First-principles data

[transition-state theory on ωB97M-V//r²SCAN+rVV10 (no better than guessing on published processes)] H-terminated Si(100)-(2×1) (one H per dimer atom) vs. a-SiO2 (4.1 OH/nm²), initial uptake of (tert-butyl)phosphine with no inhibitor, precursor at 10 Pa (remark: r2SCAN+rVV10 missed its lab check on sticking probabilities; first steps on ideal surfaces, not a film's selectivity; one patch of a glass that a learned potential made; the limits are for a further step that takes 1 s or no time; the slab has a lower form; this approach missed its lab check on selectivity; uptake on SiO2 may be too low): lower bound on log10 of the ratio of the uptake rate on H-terminated Si to that on SiO2 at 400 °C = 7.0, lower bound on log10 of the ratio of the uptake rate on H-terminated Si to that on SiO2 at 500 °C = 4.6, lower bound on log10 of the ratio of the uptake rate on H-terminated Si to that on SiO2 at 600 °C = 2.8, high end of the range of log10(rate of uptake on Si with H termination / rate on SiO2) at 400 °C = 10.1, high end of the range of log10(rate of uptake on Si with H termination / rate on SiO2) at 500 °C = 8.9, high end of the range of log10(rate of uptake on Si with H termination / rate on SiO2) at 600 °C = 8.1